DFT results

1. the gas-phase reaction Zr(CH3)2Cp2 → Zr(CH2)Cp2 + CH4: ωB97M-V//PBE0-D3(BJ) (remark: not checked against measurements) reaction enthalpy at 298 K 153.9 kJ/mol
2. amorphous HfO2 on monolayer WSe2, O dangling bond (backed by one Hf) with F in place of the O (charge 0; 1.3 Å into the amorphous HfO2 from the interface; nearest its centre are F at 0.0 Å, Hf at 1.9 Å and O at 2.8 Å) in a stack: PBEsol on HSE06+D3(BJ) geometries (remark: atoms' shifts narrowly missed their lab check; one small model of the interface) defect-induced O 1s BE shift in the initial-state approximation (one atom, 3.9 Å from the defect center) -0.04 eV, defect-induced Hf 4f BE shift in the initial-state approximation (one atom, 4.0 Å from the defect center) -0.04 eV, initial-state ΔBE(O 1s) due to the defect (avg. of 2 atoms, 4.0 Å from defect center) 0.01 eV
3. 4H-silicon carbide, ruthenium interstitial defect (Ru_i): r2SCAN with HSE06 band edges (remark: a lower state may be missing; less sure for a partly filled d or f shell; the host's gap may be too narrow) (-1/-2) charge transition level above the VBM 2.58 eV, (-1/-2) charge transition level below the CBM 0.55 eV
4. gaseous ScCp2⁻, triplet, anion of: bis(cyclopentadienyl)scandium: PBE0-D3(BJ)//ωB97X-D3(BJ) (remark: the singlet is spin-contaminated, so the true gap is probably about twice this; a ground state's spin is unsure; more diffuse functions might bind the anion more; the ion is at best metastable) E(singlet) − E(triplet) 0.06 eV
5. COOH on Co(0001): rev-vdW-DF2 (remark: this method missed its lab check) energy of formation from H2O(g), CH4(g) and H2(g) 1.43 eV
6. interfacial diffusion of C along the N-terminated Rh(111)–TiN(111) coincidence boundary, 16:13 supercell match, relative rotation 13.9°, with the strain (-0.4% and -0.4%) applied to TiN: RPBE (remark: the same calculation in r2SCAN missed its lab check; an idealized interface) ΔE_seg (reference: most stable solute site in bulk Rh, negative = segregation favored) -0.16 eV
7. Si(100)-(2×1) with each dimer carrying OH on one atom and H on the other, OH always on the same side of the row, reaction O-H* + O-AlCl2* → (O)2AlCl* + HCl (later ligand exchange; following O-H* + AlCl3 → O-AlCl2* + HCl; the grafted Al is bonded to one O and one OH of the surface), 1.18 nm² supercell: ωB97M-V//r2SCAN+rVV10 (remark: not checked against measurements) E_rxn to fully separated products 1.58 eV, energy change of reaction up to the adsorbed products 1.06 eV, energy of desorption of the gaseous product 0.52 eV
8. S substituting for Al at the coincidence interface of RuAl(110) with N-terminated TiN(111), 1 solute per 1.64 nm², 13:21 surface unit cell match, twist angle 11.3°, TiN strain 1.7% and -1.2%: r2SCAN meta-GGA (remark: not checked against measurements; an idealized interface, with no sites tried inside the TiN; the host has moments that may be an artifact) E_seg^FS, substitutional solute from bulk RuAl to the RuAl fracture surface (negative = bound) -1.39 eV